When PdNiSi4 in R-3m is calculated with MACE-MPA-0 (machine-learned potential) (remark: doubtful: it relaxed to a cell whose proportions differ from the given one's by over 8%), the shear modulus (Hill average) is 31.36 GPa, the Young's modulus (Hill average) is 87.84 GPa, the elastic constant C11 is 171.2 GPa, the elastic constant C12 is 116.2 GPa, the elastic constant C13 is 141.0 GPa and the elastic constant C33 is 218.1 GPa.
We ran PBEsol on Sn2PbBaO6 in Amm2 (+1% equibiaxial strain in (001)) and found that its longest distance from O to its first shell of neighbours is 2.083 Å and its strain normal to the (001) plane is -0.669 %.
When SnInK in F-43m is calculated with PET-OMAD-S (machine-learned potential) (remark: without LO-TO splitting), the top optical phonon is 168 cm⁻¹.
When AuCu3Cl4 in I4/mmm is calculated with PET-OMat-S (machine-learned potential), the volume is 18.3 Å³ per atom.
We ran PBEsol on CSi3 in P3m1 (+0.5% equibiaxial strain in (0001)) and found that its density of states within about 0.2 eV of the Fermi level is 0.186 states/eV per atom, its energy relative to the unstrained cell is 0.192 meV/atom and its mean in-plane stress, positive in tension is 0.962 GPa.
We ran PBEsol on β′-RuNb (-0.5% axial strain in the [110] direction) and found that its lowest optical phonon at the zone centre (negative if imaginary) is 137.6 cm⁻¹.
We ran PBE on Sn2GeTe3 in P-3m1 (+0.8% axial strain in the [1-100] direction) and found that its mean transverse strain is -0.214 %.
We ran PET-OMat-S (machine-learned potential) on Al5Co3Ni2 in P-6m2 and found that its volume is 13.3 Å³ per atom.
We ran PBEsol on Ce2SbO2 in I4/mmm (at the lattice parameters of Ce2BiO2) (remark: doubtful) and found that its density of states within about 0.2 eV of the Fermi level is 1.944 states/eV per atom.
When TaZrCN in P4/mmm (uniaxial [001] strain of +1.6%, laterally clamped) is calculated with LDA, the density of states within about 0.2 eV of the Fermi level is 0.345 states/eV per atom and the mean Fermi velocity is 8.352 10⁵ m/s.
We ran PBE+U on FeRb3Si2O7 in C2/c and found that its lattice constant a is 9.217 Å, its lattice constant b is 17.09 Å, its lattice constant c is 7.522 Å and its β of the conventional cell is 126.9 °.
When AlAuNa2Cl6 in P4/mmm is calculated with PBEsol, the volume is 25.2 Å³ per atom.
We ran PBE+D3 on GeSSe in P3m1 and found that its lowest optical phonon at the zone centre (negative if imaginary) is 146.0 cm⁻¹.
When Co4WTa in F-43m (NSP calculation) is calculated with PBE, the density of states within about 0.2 eV of the Fermi level is 1.718 states/eV per atom and the energy relative to the ferromagnetic start is 2.85 meV per Co atom.
We ran PBE on a 2D form of ordered GeS0.25Se0.25Te0.5 (biaxial strain ε_∥ = +3%) (remark: doubtful) and found that its electron affinity is 3.98 eV.
When HfSSe in P3m1 (uniaxial [0001] strain of +4.5%, laterally clamped) is calculated with optB88-vdW, the lowest optical phonon at the zone centre (negative if imaginary) is 107.3 cm⁻¹.